Simulation summary

r²SCAN predicts that Ga<sub>5</sub>Ru<sub>4</sub>Ti (01-12) (No. 164) has a surface formation energy of 1.6 J/m2.
r²SCAN gives ScCuS<sub>2</sub> (01-11) (No. 156) (remark: may be polar) a surface formation energy of 0.6 J/m2.